α-elemental magnesium, pressure: 2 GPa | WC | average vF: 10.28 10⁵ m/s
D022 VAl3 (I4/mmm), +3% biaxial strain in the (001) plane | DFT-PBEsol | average vF: 2.079 10⁵ m/s | strain energy per atom: 23.76 meV per atom | ⟨σ∥⟩ (tension positive): 8.233 GPa
B2 CuPd, (110) in-plane biaxial strain of +3%, no out-of-plane cell relaxation | DFT-PBE | average vF: 3.756 10⁵ m/s | strain energy per atom: 21.57 meV per atom